{"compound": "double perovskite NbAlCa₂O₆", "method": "G0W0 with spin-orbit coupling", "calculated electronic band gap [eV]": 5.72}
{"compound": "Bi₂S", "space_group": "P-3m1", "method": "r2SCAN+rVV10", "heat of formation [eV atom⁻¹]": -0.21}
{"compound": "cobalt monophosphide (CoP)", "space_group": "P2₁/c", "system": "(100) face", "method": "r2SCAN", "work function Φ [eV]": 5.23}
{"compound": "wurtzite beryllium telluride", "system": "gap: HSE06, wavelength: 498, thickness: 500", "method": "an independent-particle absorption spectrum with spin-orbit coupling (r2SCAN, with HSE06's shift)", "calculated SOC-included offset of the absorption edge above Eg [eV]": 1.24, "refractive index n at 498 nm (with SOC)": 2.82, "optical birefringence at λ = 498 nm with spin-orbit interaction": 0.049}
{"compound": "SnGeSbTe(0001) surface", "space_group": "R-3m", "method": "r2SCAN+rVV10", "E_surf [J m⁻²]": 0.17}
{"compound": "perovskite barium stannate", "experimental value": "bulk modulus 145.87 GPa (ceramic, 298 K, 95% dense, derived from measured E and G)", "method": "r2SCAN+rVV10", "bulk modulus K [GPa]": 164}
{"compound": "CuPbO₂", "space_group": "Imma", "method": "r2SCAN+U", "calculated min. direct gap [eV]": 1.74}
{"compound": "Pd₃Pt₃SiBi₂", "space_group": "P-62m", "method": "LDA", "total magnetic moment per atom [Bohr magnetons per atom]": 0.00}
{"compound": "B2 InPd(211) surface", "method": "LDA", "E_surf [J m⁻²]": 1.16}
{"compound": "V5B12", "space_group": "P6/mmm", "method": "r2SCAN", "heat of formation [eV atom⁻¹]": -0.64}
{"compound": "Cu₆AgCa₇O₁₂Cl₄", "space_group": "P1", "method": "r2SCAN+rVV10", "elastic shear modulus [GPa]": 43, "tensile modulus [GPa]": 111}
{"compound": "Pb₂₁RhV₆O₅₆P₇", "space_group": "R3", "method": "r2SCAN+rVV10", "theoretical density [g/cm3]": 7.54, "formation energy ΔEcp relative to the most competing phases [meV per atom]": 43, "cohesive energy [eV atom⁻¹]": 5.11}
{"compound": "MgCuTeSe₃O₁₀", "space_group": "P1", "method": "r2SCAN+rVV10", "calculated min. direct gap [eV]": 1.70}
{"compound": "CsRbNi12In14", "space_group": "R3m", "method": "r2SCAN+rVV10", "area-weighted mean surface energy from the Wulff construction [J m⁻²]": 0.31, "percentage of total facet area from the dominant form in the equilibrium morphology [%]": 83, "degree of flatness of the equilibrium particle shape": 8.98, "equilibrium crystal shape (ECS) elongation": 1, "Wadell sphericity of the Wulff polyhedron": 0.46}
{"compound": "GaIr₃Ti₂", "space_group": "C2/m", "method": "PBEsol", "elastic shear modulus [GPa]": 105, "tensile modulus [GPa]": 276}
{"compound": "IrRuBaAs₂(001) surface", "space_group": "I-4m2", "system": "sites: 1", "method": "RPA, on RPBE's structures", "adsorption energy of CO in the random phase approximation [eV]": -0.27}
{"compound": "Hf2InB2", "space_group": "P-6m2", "method": "r2SCAN", "theoretical density [g/cm3]": 11.12, "formation energy ΔEcp relative to the most competing phases [meV per atom]": -36, "cohesive energy [eV atom⁻¹]": 6.28, "Fermi-level density of states [per eV per atom]": 0.23}
{"compound": "Zr₂Sc₂BaSb₂S", "space_group": "I4/mmm", "method": "r2SCAN", "mean atomic volume [Å³ per atom]": 25.3}
{"compound": "KLi2Al3Si2O10", "space_group": "C2", "method": "r2SCAN", "calculated electronic band gap [eV]": 5.09}
{"compound": "europium(II) metaborate (EuB₂O₄)", "space_group": "P2₁/c", "method": "r2SCAN", "bulk modulus K [GPa]": 120}
{"compound": "CuAg₂PO₄", "space_group": "P1", "method": "r2SCAN, without spin-orbit coupling, over all directions", "effective mass of electrons [m0]": 0.90}
{"compound": "ZnRb₂O₂", "space_group": "Ibam", "method": "r2SCAN+rVV10", "heat of formation [eV atom⁻¹]": -1.47}
{"compound": "Ga₃Ni₈Co", "space_group": "C2/m", "method": "r2SCAN", "largest local moment [Bohr magnetons]": 1.81, "saturation magnetization [T]": 0.35, "abs((N_↑ − N_↓)/(N_↑ + N_↓)) at EF [%]": 66, "ferromagnetic stabilization energy relative to the lowest competing magnetic order [meV per magnetic atom]": 90}
{"compound": "Cu2NiSn", "space_group": "Pmmn", "system": "(100) surface, slab: large", "method": "the study of adsorption in BEEF-vdW (on RPBE's structures)", "Bayesian error estimate σ for the adsorption energy of hydrogen (BEEF-vdW) [eV]": 0.10, "Bayesian error estimate σ for the adsorption energy of sulfur (BEEF-vdW) [eV]": 0.18, "BEEF-vdW error estimate for the adsorption energy of hydrogen relative to that of sulfur [eV]": 0.14}